Formula; Space group; Case; Method; Remark; κ_L (300 K, defect IFC perturbation only) [W m-1 K-1]
3C-SiC; F-43m; Y_{Si}, defect conc. 1E20/cm3, q = +1, 2 unpaired e⁻, excl. free-carrier scattering; HSE06 (partly with r²SCAN force constants) + T-matrix and Boltzmann transport; "the same calculation in r2SCAN missed its lab check on dopants that give free carriers; the defect's scattering is probably a little low; leaves out scattering by the defect's spin or reorientation; may not be converged in the phonon mesh; from a small supercell, whose images affect the defect strongly"; 198